First-principles data

r2SCAN run on Sc3SnO (C2/m, #12), substitutional manganese on the tin site (MnSn), on 1 of 6 sublattice sites (remark: doubtful) finished: substitution energy E_sub = 0.95 eV
vdW-DF2 run on m-LaNbO4, substitutional selenium on the niobium site (SeNb), on 1 of 4 sublattice sites finished: theoretical occupied-unoccupied gap = 0.538 eV
r2SCAN run on Mo3B2 (P4/mbm), Y substituting for Mo (12-fold site), 8.33% Y finished: D(E) averaged from about 0.4 eV below to about 0.4 eV above E_F = 0.499 states/eV per atom
r2SCAN run on Co2Hf3Si4 (C2/m), neutral Co-on-Si antisite (3-fold site), 27-atom cell finished: D(E) averaged from about 0.4 eV below to about 0.4 eV above E_F = 0.534 states/eV per atom
HISS run on La2Ni2O5 (C2/c, #15) finished: magnetic moment per atom = 0.22 Bohr magnetons per atom
PBEsol run on CaLaNiCu (110) surface (Amm2, #38), film thickness 7.1 Å finished: theoretical E_gap = 0.00 eV
rVV10 run on Pt5Se8Te2 (P-1, #2), substitutional sulfur on the selenium site (SSe) (site 1 of 4), on 1 of 16 sublattice sites finished: substitution energy E_sub = -0.12 eV
LDA run on Cs2GeF2Cl4 (100) surface (I4/mmm, #139), film thickness 10.5 Å finished: ionisation energy = 6.74 eV
BLYP run on CsLiAg2Br4 (I222) finished: formation energy = -1.32 eV per atom
LDA run on MoSTe (P63mc, #186), substitutional phosphorus on the sulfur site (PS), on 1 of 8 sublattice sites finished: theoretical occupied-unoccupied gap = 0.000 eV
HISS run on L12 TiRh3, substitutional zirconium on the titanium site (ZrTi), dopant: Zr, 25% finished: D(E) averaged from about 0.4 eV below to about 0.4 eV above E_F = 0.519 states/eV per atom
RS-DDH run on CaVF4 (I41md, #109), substitutional bromine on the fluorine site (Br_F) (next to 1 Ca and 2 V), on 1 of 16 sublattice sites finished: theoretical maximum bandgap in the neighbourhood of the Fermi energy = 5.401 eV, theoretical occupied-unoccupied gap = 5.401 eV, total spin moment m_s of the cell = 12 μB, maximum local spin moment = 2.488 μB